We ran HSE06 on a neutral Cu vacancy in Pt4PdCu4 in I4/mmm (27-atom cell) and found that its mean density of states in a window of roughly ±0.4 eV centred on E_F is 0.496 states/eV per atom.
When the (110) face of tetragonal Mo1 Nb2 Zn1 in P4/mmm, no. 123 (4.6 Å slab) is calculated with r2SCAN, the vacuum work function is 4.7 eV.